When LiRuAl2 [Fm-3m, cubic] is calculated with GGA-PBEsol, the formation energy is -0.47 eV/atom.

When TiPt2Al [P4mm] is calculated with WC, the formation energy is -0.84 eV/atom.

We ran GGA-PBEsol on KLi3Br4 [Pm-3m] and found that its formation energy is -1.60 eV/atom.

We ran GGA-PBE on TiAgNiAl [P4mm] and found that its formation energy is -0.29 eV/atom.

We ran GGA-PBEsol on NbSiC2 [P-4m2, tetragonal] and found that its formation energy is 0.24 eV/atom.

When AuPd2Sn [P-6m2] is calculated with vdW-DF-cx (remark: doubtful: it relaxed to a cell whose proportions differ from the given one's by over 8%), the formation energy is -0.21 eV/atom.

We ran PBE+D3 on Si2As2O [Cmc21, orthorhombic] (remark: doubtful: it includes the strain energy of another functional's geometry) and found that its formation energy is -0.66 eV/atom.

When SrZn5 [P6/mmm] is calculated with GGA-PBE, the formation energy is -0.22 eV/atom.

We ran r²SCAN on cadmoselite (CdSe) (remark: doubtful: it includes the strain energy of another functional's geometry) and found that its formation energy is -0.75 eV/atom. Experimentally, it has a formation enthalpy of -144.8 kJ/mol.

When SiC [P-6m2, hexagonal] is calculated with r²SCAN, the formation energy is 1.12 eV/atom. In the lab, SiC (3C, F-43m) shows a formation enthalpy of -62.7 kJ/mol (298 K).

We ran GGA-PBEsol on Y3Cu2Au [P-3m1, trigonal] and found that its formation energy is -0.44 eV/atom.

When ScAl2N3 [I-4m2, tetragonal] is calculated with SevenNet-0 (machine-learned potential), the formation energy is -1.45 eV/atom.

When NiMo [Pm-3m, cubic] is calculated with optB88-vdW, the formation energy is 0.26 eV/atom.

When Nb3VN4 [P-6m2] is calculated with GGA-PBEsol, the formation energy is -1.27 eV/atom.

We ran PET-MAD-S 1.6 (machine-learned potential) on AgCu2Al [P-3m1, trigonal] and found that its formation energy is 0.00 eV/atom.

We ran SCAN on MgSnO2 [P-4m2, tetragonal] (remark: doubtful: it includes the strain energy of another functional's geometry) and found that its formation energy is -1.76 eV/atom.